Computed values

r2SCAN+U run on AcCrMoO6 [P312] finished: ΔE_hull = 38 meV/atom, ρ_calc = 6.32 g cm⁻³, formation energy per atom including spin-orbit coupling = -2.666 eV/atom
r²SCAN run on ScIr6Al5 [Immm] (remark: metallic, and in good metals electrons carry most of the heat) finished: ratio of bulk modulus to shear modulus = 1.98, longitudinal sound velocity = 5.47 km s⁻¹, shear sound velocity = 3.00 km s⁻¹, Debye sound velocity vD = 3.35 km s⁻¹, characteristic Debye temperature Θ = 415 K, glass limit of κ_lat = 1.1 W/m·K